W3Cu2 in No. 139 by r2SCAN -> formation energy 0.4 eV per atom
Nb4PdAg in Cmmm by MACE-MPA-0 (machine-learned potential) -> formation energy -0.1 eV per atom
Zr3MoPd2Si3 in No. 38 by r2SCAN -> formation energy -0.9 eV per atom
InGaAl3P5 in No. 160 by PBEsol -> formation energy -0.5 eV per atom
In3GaTe2SeS in No. 8 by PET-OMat-S+D3(BJ) (machine-learned potential) -> formation energy -0.4 eV per atom
Ru5Cu in No. 187 by MACE-MPA-0 (machine-learned potential) -> formation energy 0.1 eV per atom
Zr2TiGeO8 in No. 21 by optB86b-vdW (remark: doubtful: it includes the strain energy of another functional's geometry) -> formation energy -3.0 eV per atom
Cs2KInBr2Cl2 in No. 10 by PET-OMAD-S (machine-learned potential) -> formation energy -1.6 eV per atom
ScMoSnN in No. 187 by SevenNet-0 (machine-learned potential) -> formation energy -0.8 eV per atom
Cu2TlAlSe4 in I-42m by HSE06 -> formation energy -0.6 eV per atom
Ca2ScTaO6 in P4/mmm by r2SCAN+D3(BJ)-ATM -> formation energy -3.4 eV per atom
ZnGa2SnN4 in No. 82 by PBEsol -> formation energy -0.3 eV per atom